Simulation summary

formula & symmetry & case & theory & remark & result & lab value \\
\hline
CaCuZrO4 & I4mm, no. 107 & - & SevenNet-l3i5 (machine-learned potential) & - & cell volume per atom 12.0 Å³/atom & - \\
BaPI & Cc & - & GGA-PBEsol & without LO-TO splitting & ω_max(Γ) 202 1/cm & - \\
WS2 & P63/mmc, no. 194 & +2.4% (0001) biaxial strain & optB88-vdW & - & lowest zone-center optical phonon frequency (negative if imaginary) 26.84 1/cm & - \\
WVO4 & Cmmm & - & LAK & - & density of states within about 0.2 eV of the Fermi energy 0.261 states/eV per atom; spin polarization near E_F 72.68 %; maximum local spin moment 1.802 Bohr magnetons & - \\
Sr2ZrCrO6 & P4/mmm & - & GGA-PBE & - & magnetic moment 0.20 μB/atom & - \\
TiSiO4 & Cmmm & - & GGA-PBEsol & - & bulk modulus 257 GPa & - \\
Cs2Pb2Cl3IBr2 & Pmm2, no. 25 & -1% (001) biaxial strain & GGA-PBEsol & - & electron band mass 0.27 m_e & - \\
SrYIr4C4 & F222 & - & PET-MAD-S 1.6 (machine-learned potential) & - & cell volume per atom 14.4 Å³/atom & - \\
In2GaAlSb4 & P3m1, no. 156 & - & GGA-PBE & - & cell volume per atom 33.2 Å³/atom & - \\
RhCuAl4 & I422, no. 97 & - & r²SCAN & - & density of states within about 0.2 eV of the Fermi energy 0.356 states/eV per atom & - \\
LaYAl2O6 & I-42m, no. 121 & - & GGA-PBEsol & - & electron band mass 0.63 m_e & - \\
TiSiC2 & R3m, no. 160 & -1% (0001) biaxial strain & WC & doubtful & electron band mass 0.79 m_e & - \\
HfZrN2 & P4/mmm & +2% uniaxial strain along [100] & rev-vdW-DF2 & - & lowest zone-center optical phonon frequency (negative if imaginary) 173.2 1/cm & - \\
Zn2BiNbN4 & Pm, no. 6 & +1.5% biaxial strain in (010), no Poisson relaxation & PET-OMAD-S (machine-learned potential) & - & strain energy E_s 5.190 meV/atom; average in-plane stress (tensile positive) 4.102 GPa & - \\
wurtzite BN & - & - & PET-MAD-S 1.6+D3(BJ) (machine-learned potential) & - & elastic modulus C44 319.6 GPa; Poisson's ratio (Voigt–Reuss–Hill average) 0.116; empirical Vickers hardness estimate 57.54 GPa; longitudinal wave velocity of the polycrystalline aggregate 15.78 km s⁻¹; shear sound speed (polycrystalline) 10.40 km s⁻¹; elastic Debye temperature θ_D 1881 K & Knoop hardness 34 GPa (wurtzite (w-BN)), longitudinal speed of sound 16 km/s (wurtzite, orientational average, inelastic X-ray scattering), transverse speed of sound 11450 m/s (wurtzite, orientational average, inelastic X-ray scattering), Debye temperature 1400 K (wurtzite, 300 K); BN (cubic, F-43m): Poisson's ratio 0.12 (polycrystal, 298 K) \\
Mg3CuS4 & P-6m2, no. 187 & - & SevenNet-l3i5 (machine-learned potential) & - & G_Hill 15.89 GPa; Young's modulus (Voigt–Reuss–Hill average) 43.87 GPa; elastic modulus C11 81.29 GPa; elastic modulus C12 65.14 GPa; elastic modulus C13 40.97 GPa; elastic modulus C33 94.57 GPa & - \\
InGaAsSb & I-4m2, no. 119 & - & PET-OMAD-S (machine-learned potential) & - & E_f -0.14 eV per atom & - \\
MgCd5Te6 & P3m1 & - & PET-OMAD-S+D3(BJ) (machine-learned potential) & without LO-TO splitting & ω_max(Γ) 270 1/cm & - \\
rock-salt ScN & Fm-3m, no. 225 & -1% (001) biaxial strain & PET-OMat-S (machine-learned potential) & - & strain energy E_s 3.174 meV/atom; average in-plane stress (tensile positive) -4.503 GPa & - \\
CdHg4S5 & Imm2, no. 44 & - & r²SCAN & - & cell volume per atom 26.0 Å³/atom & - \\
AuTlTe2 & I-4m2, no. 119 & - & PET-MAD-S 1.6 (machine-learned potential) & - & lowest zone-center optical phonon frequency (negative if imaginary) 29.59 1/cm & - \\
Pb2ZrTiO6 & Pmm2 & +1.2% biaxial strain in the (001) plane & GGA-PBE & - & a-axis lattice constant 4.073 angstrom; b lattice parameter 8.066 angstrom; unit-cell parameter c 4.362 angstrom; D_calc 7.526 g cm⁻³; mean NN distance 2.047 angstrom; d_min(Pb–first shell) 2.484 angstrom & - \\
Sn4S5Se3 & Cm, no. 8 & - & MACE-MPA-0 (machine-learned potential) & - & cell volume per atom 25.3 Å³/atom & - \\
ZnGeO2 & C2/m, no. 12 & under 6 GPa pressure & PBE+D2 & - & computed energy band gap 1.13 eV & - \\